Simulation summary

Within r2SCAN, a Ga atom (neighbours O at 1.81, 1.83 and 1.84 Å; H at 1.62 Å; nearest metal Zn at 3.03 Å; 1.62 Å from the defect) at an O vacancy holding one H (charge +1; as H on metal; the missing O was bonded to 1 In, 1 Ga and 2 Zn; nearest metals Ga at 1.9 Å, Zn at 2.0 Å, In at 2.1 Å, Zn at 2.6 Å and Ga at 3.5 Å) in a-InGaZnO$_4$ model prepared by cooling at 270 K/ps (remark: such values missed their lab check; a learned potential made the glass) is found to have a nuclear quadrupole coupling constant C_Q of ⁷¹Ga of -7.4 MHz and an EFG tensor asymmetry of 0.77.